First-principles data

When the Tl2TeCl2Br4 (001) surface (C2/m) (12.1 Å thick film) is calculated with WC (remark: doubtful: it includes the strain energy of another functional's geometry), the specific surface energy is 0.03 J/m².
We ran HISS on the α-V2O5 (100) surface (Pmmn) (7.1 Å thick film) (remark: doubtful: it includes the strain energy of another functional's geometry) and found that its specific surface energy is 0.54 J/m².
When the (010) surface of Sr3As2 (Immm) (11.9 Å film) is calculated with sX-LDA (remark: doubtful: it includes the strain energy of another functional's geometry), the specific surface energy is 0.46 J/m².
When the HfTiSi (010) surface (Pnma) (7.3 Å thick film) is calculated with optB88-vdW (remark: doubtful: it includes the strain energy of another functional's geometry), the specific surface energy is 2.28 J/m².
We ran GGA-PBEsol on the Ba2Y2Bi2S (100) surface (I4/mmm) (5.2 Å thick film) and found that its specific surface energy is 0.62 J/m².
When the PtAu (101) surface (P4/nmm) (10.6 Å thick film) is calculated with r²SCAN, the specific surface energy is 1.33 J/m².
We ran r²SCAN on the Nb5Se4 (110) surface (I4/m) (7.0 Å thick film) and found that its specific surface energy is 0.73 J/m².
When the IrIn (010) surface (C2/m) (4.4 Å thick film) is calculated with r²SCAN, the specific surface energy is 1.24 J/m².
When the FeCo4Ni (11-20) surface (P3m1) (6.1 Å thick film) is calculated with PET-OMat-S (machine-learned potential), the specific surface energy is 2.50 J/m².
We ran PET-OMat-S (machine-learned potential) on the Ir5ZnAl4 (101) surface (P4/mmm) (11.7 Å thick film) and found that its specific surface energy is 2.54 J/m².
We ran r2SCAN-L on the (101) surface of Zr4NiGa (P4/mcc) (8.2 Å film) (remark: doubtful: it includes the strain energy of another functional's geometry) and found that its specific surface energy is 1.67 J/m².
We ran HSE on the TiPtCuAl (110) surface (F-43m) (10.8 Å thick film) (remark: doubtful: it includes the strain energy of another functional's geometry) and found that its specific surface energy is 1.89 J/m².
We ran HISS on the CrCu8 (110) surface (I4/mmm) (10.8 Å thick film) (remark: doubtful: it includes the strain energy of another functional's geometry) and found that its specific surface energy is 1.42 J/m².
We ran GGA-PBEsol on the MgZn2 (001) surface (C2/c) (9.6 Å thick film) and found that its specific surface energy is 0.57 J/m².
When the Ta2WMo6 (100) surface (C2/m) (12.2 Å thick film) is calculated with PET-OMAD-S (machine-learned potential), the specific surface energy is 3.28 J/m².
When the (010) surface of NiTi (Pnma) (8.1 Å film) is calculated with GGA-PBEsol, the specific surface energy is 2.42 J/m².
When the NbW2Mo (110) surface (F-43m) (9.0 Å thick film) is calculated with r²SCAN, the specific surface energy is 3.13 J/m².
When the MoPtPd (110) surface (Imm2) (11.2 Å thick film) is calculated with EAM (force field), the specific surface energy is 1.80 J/m².
When the Ni3CuAl2 (110) surface (P4/mmm) (8.2 Å thick film) is calculated with LDA (remark: doubtful: it includes the strain energy of another functional's geometry), the specific surface energy is 1.95 J/m².
When the (0001) surface of La8Ir3 (R-3) (8.1 Å film) is calculated with r²SCAN, the specific surface energy is 0.71 J/m².
We ran GGA-PBEsol on the Y4PdAg2Ga (10-10) surface (R-3m) (7.2 Å thick film) and found that its specific surface energy is 1.25 J/m².
When the (001) surface of Ba2AuO4 (I4/mmm) (19.3 Å film) is calculated with LDA (remark: doubtful: it includes the strain energy of another functional's geometry), the specific surface energy is 0.66 J/m².
When the (100) surface of Ti5Sn (Cmmm) (8.0 Å film) is calculated with PET-OMat-S (machine-learned potential), the specific surface energy is 1.50 J/m².
When the (11-20) surface of CaZnGe (P63/mmc) (6.4 Å film) is calculated with HSE12 (remark: doubtful: it includes the strain energy of another functional's geometry), the specific surface energy is 1.17 J/m².
We ran GGA-PBEsol on the ScInO (10-11) surface (R-3m) (8.9 Å thick film) and found that its specific surface energy is 0.85 J/m².
When the MgCo4Ga3 (11-20) surface (R-3m) (4.0 Å thick film) is calculated with HISS (remark: doubtful: it includes the strain energy of another functional's geometry), the specific surface energy is 0.28 J/m².
When the In2SbSe (110) surface (P4/mmm) (8.9 Å thick film) is calculated with r²SCAN, the specific surface energy is 0.31 J/m².
When the Ru2CoNi2Al3 (11-20) surface (R3m) (10.2 Å thick film) is calculated with SevenNet-0 (machine-learned potential), the specific surface energy is 1.88 J/m².
When the CsAuC2 (110) surface (P4/mmm) (6.7 Å thick film) is calculated with HSEsol (remark: doubtful: it includes the strain energy of another functional's geometry), the specific surface energy is 0.12 J/m².
When the BaMg2Ag2Ga2 (11-20) surface (R-3m) (11.3 Å thick film) is calculated with PET-OMat-S (machine-learned potential), the specific surface energy is 0.64 J/m².
We ran LDA on the (101) surface of UCuSb2 (P4/nmm) (7.8 Å film) (remark: doubtful: it includes the strain energy of another functional's geometry) and found that its specific surface energy is 1.17 J/m².
When the BeH2 (110) surface (I-42d) (11.1 Å thick film) is calculated with r²SCAN, the specific surface energy is 0.95 J/m².